Calculated properties

crystal  system  functional  defect formation energy at mid-gap [eV]
cubic indium nitride  Zn_In center, chemical potential limit: equilibrium with host decomposition phases  r2SCAN with HSE06 band edges  1.98